Within hybrid DFT (HSE06), InGa2AlSb4 (P-42m) (remark: without LO-TO splitting) is found to have a top optical phonon of 313 cm⁻¹.

Within r2SCAN+rVV10, orthorhombic Co6 Ga3 Nb1 Ti2 (Immm) is found to have a density of states within about 0.4 eV of the Fermi level of 0.386 states/eV per atom, a spin polarisation near the Fermi level of 66.25 % and a largest spin moment on one atom of 0.945 μB.

Pd6AgAu3In2 (Cm) was studied in PET-MAD-S 1.6 (machine-learned potential), where its volume equals 16.6 Å³ per atom.

BaSrLaRuO6 (R3) was studied in MACE-MPA-0 (machine-learned potential) (remark: not the ground state), where its lowest optical phonon at the zone centre (negative if imaginary) equals 80.29 cm⁻¹.

tetragonal Al1 Ba1 Ga2 Mg4 (P4/mmm) was studied in DFT (r2SCAN), where its density of states within about 0.2 eV of the Fermi level equals 0.446 states/eV per atom.

Within DFT (r2SCAN), rhombohedral N4 Sn3 (R-3m) is found to have an energy of formation of 0.40 eV per atom.

monoclinic Cd3 Hg3 Se2 Te4 (Cm) ([010] axis strained by +2.4%, remaining dimensions unchanged) was studied in hybrid DFT (HSE06), where its computed band gap equals 0.59 eV.

V2WRh (P4/mmm) was studied in DFT (r2SCAN), where its density equals 11.51 g/cm³, its mean distance to the nearest neighbour equals 2.620 Å, its lattice constant a equals 3.041 Å, its lattice constant c equals 6.061 Å and its mean distance from the V site to its 8 nearest neighbours equals 2.631 Å.